| crystal | case | method | remark | E_mix (reference: InSbSeTe2 and InSbSTe2 sheets of the same type) [meV/atom] |
|---|---|---|---|---|
| In3Sb3SeS2Te6 | nanosheet | DFT (PBEsol) | doubtful: the cell and its end members may not have kept one structure | -0.562 |